First-principles data

CH3CH2CH3 adsorbed on Ni/Si-terminated NiSi(010) (axes b < a < c)
functional: RPBE//rev-vdW-DF2
remark: the same calculation in rev-vdW-DF2 missed its lab check
adsorption energy (negative if bound): 0.20 eV
formation energy (against CH4(g) and H2(g)): 1.80 eV

P substituting for Ru at the metastable form of the coincidence interface of RuAl(110) with O-terminated α-quartz SiO2(0001), substituting for Ru 2.6 Å from the interface plane, one solute atom per 1.26 nm², matched at 10:6 surface cells, rotated by 0°, SiO2 strained by 1.1% and -1%
functional: DFT-r2SCAN
remark: not checked against measurements; an idealized interface, with no sites tried inside the SiO2; the partner has distorted; the clean interface may be only metastable; the host has moments that may be an artifact; the interface was relaxed in a higher electronic state
segregation energy from a substitutional site in bulk RuAl (negative if bound): -3.31 eV

Ir(cyclo[CH2CHCHCHCHCH])(EtCp) adsorbed on Ir(111)
functional: rev-vdW-DF2
shortest bond from adsorbate Ir to surface Ir: 2.56 Å
shortest bond from adsorbate C to surface Ir: 2.12 Å
longest C-C bond length within the adsorbate: 1.53 Å
longest Ir-C bond length within the adsorbate: 2.30 Å

corundum (Al$_{2}$O$_{3}$), Be$_{\mathrm{i}}$ diffusion, path: the lowest for long-range travel, charge +2
functional: DFT-r2SCAN
remark: not checked against measurements
migration barrier: 1.69 eV
migration volume (positive if pressure raises the barrier): 4.2 Å³
slope of the migration barrier with tensile biaxial strain in the (001) plane: -274 meV/%
slope of the migration barrier with tensile strain under uniaxial stress along [100] (minimum over orientations): -123 meV/%
slope of the migration barrier with tensile strain under uniaxial stress along [100] (maximum over orientations): -44 meV/%

Ru(0001) (clean surface), ordered monolayer of the alcohol C4H10O (R-OH → RO* + ½ H2, R = butyl), 3.97 molecules per nm², 1 per cell
functional: BEEF-vdW on rev-vdW-DF2 geometries
remark: this kind of calculation missed its lab check; such changes were mostly too negative
change in work function on coating: -1.78 eV

CH4 adsorbed on bare monoclinic HfO2(-111), coverage 0.76 per nm², intact
functional: RPA@PBEsol//r²SCAN+rVV10
remark: not checked against measurements
adsorption energy (negative if bound): -0.20 eV

InGaZnO$_{4}$ (amorphous, quench rate = 270 K/ps), H atom (neighbours Ga at 1.70 Å (which has 4 O), In at 1.98 Å (5 O); nearest O at 2.39 and 2.56 Å) at an O vacancy holding two H (charge 0; as two H on metals; the missing O was bonded to 2 In and 2 Ga; nearest metals Ga at 1.8 Å, In at 2.1 Å, Ga at 2.4 Å, In at 2.5 Å and In at 3.6 Å)
functional: LAK on r²SCAN geometries
remark: such values missed their lab check, which had only other elements; a learned potential made the glass
quadrupole coupling C_Q of ²H: 0.073 MHz
field-gradient asymmetry η: 0.07

N-for-O substitution in amorphous Ga-Zn oxide with 1 Ga to every 5 Zn, at an O site originally bonded to Ga at 1.84 Å, Zn at 1.96 Å, Zn at 2.06 Å, Zn at 2.15 Å
functional: HSE06 (relaxed in HSE06)
remark: a learned potential made the glass; not checked against measurements, and a related check on crystals missed; one site in one model
reaction energy of filling the O vacancy (negative if favourable) (from ½N2, charge 0 when empty and -1 when filled, Fermi level at the conduction band minimum): -0.30 eV
reaction energy of filling the O vacancy (negative if favourable) (from ½N2, charge +2 when empty and -1 when filled, Fermi level at the conduction band minimum): -2.06 eV

H-terminated Si(001)-(2×1), reaction SiH3(g) + H* → SiH4(g) (abstraction by a radical) at a surface Si atom, 2.36 nm² cell
functional: transition-state theory on ωB97M-V//r²SCAN+rVV10 with a CCSD(T) cluster correction
remark: r2SCAN+rVV10 missed its lab check on barriers; a barrierless path may exist
log10 of the rate of crossing the barrier in s⁻¹ (from the gas at 1 Torr, per free site, 400 °C): 3.4
log10 of the rate of crossing the barrier in s⁻¹ (from the gas at 1 Torr, per free site, 600 °C): 3.5
log10 of the rate of crossing the barrier in s⁻¹ (from the gas at 1 Torr, per free site, 800 °C): 3.6
log10 of the rate of crossing the barrier in s⁻¹ (from the gas at 1 Torr, per free site, 1000 °C): 3.7
log10 of the rate constant of crossing the barrier in s⁻¹ (from the adsorbed state, 400 °C): 10.9

the gas-phase reaction Cu(acac)(PMe3) → Cu(acac) + PMe3, acac: acetylacetonato
functional: r²SCAN-D4//PBE0-D3(BJ)
remark: this method missed its lab check
bond dissociation enthalpy at 298 K: 200.1 kJ/mol

bare (110) face of molybdenum, MoOCl4 adsorbed on a full inhibitor layer of butanal (bound by butanal → C4H7O* + ½ H2; 5.9 per nm²), 1.54 nm² cell, gas at 10 Pa
functional: transition-state theory on optB88-vdW//r²SCAN+rVV10
remark: not checked against measurements; each molecule is taken to wait as the bound ion; the adsorbed precursor is ionized, so this holds only at about one per cell; with estimated vibrations
log10 of the equilibrium fractional coverage by the intact molecule, ignoring reactions (400 °C): -0.1

monoclinic ZrO$_{2}$ (space group P2$_{1}$/c, No. 14), Cu$_{\mathrm{i}}$ diffusion, path: the lowest for long-range travel, charge +2
functional: DFT-PBEsol
remark: a rival form or path lies close; the supercell may bias an open shell's anisotropy; not checked against measurements
lowest principal value of the saddle's elastic dipole less the ground state's orientation average (positive if it expands the crystal): -5.3 eV
middle principal value of the saddle's elastic dipole less the ground state's orientation average (positive if it expands the crystal): 12.9 eV
highest principal value of the saddle's elastic dipole less the ground state's orientation average (positive if it expands the crystal): 19.7 eV

diamond (C), C–H defect pair (C$_{\mathrm{i}}$–H$_{\mathrm{i}}$), in its lowest form at each charge
functional: DFT-HSE06
transition level above valence band (0/-1): 4.24 eV
pressure coefficient of the transition level's height above the valence band (0/-1): 2 meV/GPa
pressure coefficient of the transition level's depth below the conduction band (0/-1): 4 meV/GPa

a-InGaZnO (In:Ga:Zn = 4:2:3), In atom (bonded to 5 O at 2.08 to 2.21 Å), defect-free, quenched sample 2
functional: DFT-r2SCAN
remark: such values missed their lab check, which had only other elements; a learned potential made the glass
quadrupole coupling C_Q of ¹¹⁵In: 296 MHz
field-gradient asymmetry η: 0.10

epsilon-Ti2N (space group P42/mnm), r2SCAN structure
functional: r²SCAN + Boltzmann transport with a constant relaxation time
remark: this method missed its lab check on Hall coefficients for a constant mean free path; so anisotropic that a polycrystal's value can lie far from the mean
ordinary weak-field Hall coefficient at 295 K (negative if electron-like) (field along a): -2.85 ×10⁻¹⁰ m³/C
ordinary weak-field Hall coefficient at 295 K (negative if electron-like) (field along c): 14.2 ×10⁻¹⁰ m³/C
ordinary weak-field Hall coefficient at 295 K (negative if electron-like) (averaged over directions): 2.84 ×10⁻¹⁰ m³/C

Heusler MgNi2In (space group Fm-3m), averaged over orientations, single crystal with fully diffuse surfaces
functional: r²SCAN + a Boltzmann size-effect model
remark: not checked against measurements; its bulk resistivity comes from a calculation that missed its lab check
thin-film resistivity at 295 K (5 nm thick): 14.2 μΩ cm
thin-film resistivity at 295 K (10 nm thick): 10.6 μΩ cm
thin-film resistivity at 295 K (20 nm thick): 8.51 μΩ cm
thin-film resistivity at 295 K (50 nm thick): 7.19 μΩ cm

isolated Ru adatom on the single-layer Cu0.75Ru0.25/Cu(100) surface alloy
functional: DFT-PBEsol
remark: the same calculation in r2SCAN+rVV10 missed its lab check on metal adatoms; the added element's arrangement is assumed
adsorption energy from the free atom (negative if bound): -5.633 eV

gaseous Ru(CO)3(NCMe), name: (acetonitrile)tricarbonylruthenium
functional: ωB97M-V without VV10//ωB97X-D3(BJ)
remark: not checked against measurements
mean static electronic polarizability: 18.5 Å³

asymmetric 52.2° grain boundary (3 -4 0)/(2 -11 10) (Σ75) in CsCl-type OsAl
functional: DFT-r2SCAN
remark: not checked against measurements
grain boundary energy: 1.62 J/m²

a-InGaZnO (In:Ga:Zn = 2:1:1), O atom (neighbours Ga at 1.92 Å (which has 5 O), In at 2.02 Å (5 O), In at 2.03 Å (6 O); 3.75 Å from the defect) at an O vacancy (charge 0; the missing O was bonded to 2 In, 1 Ga and 1 Zn; nearest metals Zn at 1.4 Å, In at 2.3 Å, In at 2.4 Å, Ga at 2.4 Å and Zn at 3.5 Å)
functional: r²SCAN with a full core hole
remark: such values missed their lab check; a learned potential made the glass; it may ionize in a larger cell
shift of the onset of the O K-edge absorption (relative to the same atom without the defect): -0.37 eV
shift of the centroid of the O K-edge absorption (relative to the same atom without the defect): 0.42 eV

gas-phase dissociative electron attachment e⁻ + SnMe(SiH3) → Sn(SiH3) + CH3⁻
functional: ωB97M-V//ωB97X-D3(BJ)
remark: not checked against measurements
thermochemical threshold energy at 0 K: 2.23 eV

Sn-substituted anatase TiO$_{2}$ (2 Sn on Ti sites per 8 formula units), one quasi-random cell, stress-free
functional: DFT (LDA)
remark: the same calculation in r2SCAN+rVV10 missed its lab check; these methods wrongly put other TiO2 phases below rutile
energy relative to the rutile phase: 15.7 meV per formula unit

gas-phase dissociative electron attachment e⁻ + Ru(tBu-dad) → Ru⁻ + tBu-dad, tBu-dad: 1,4-di-tert-butyl-1,4-diazabutadiene
functional: ωB97M-V//ωB97X-D3(BJ)
remark: not checked against measurements; a ground state's spin is unsure; an atom's spin-orbit lowering may be too small
thermochemical threshold energy at 0 K: 1.36 eV

ScCp3 adsorbed on Al/Sc-terminated Al3Sc(111)
functional: detailed balance with unit sticking on r²SCAN+rVV10//rev-vdW-DF2
remark: the same calculation in rev-vdW-DF2 missed its lab check on binding energies
log10 of the desorption rate constant in s⁻¹ (200 °C): 2.5
log10 of the desorption rate constant in s⁻¹ (300 °C): 5.1
log10 of the desorption rate constant in s⁻¹ (400 °C): 6.9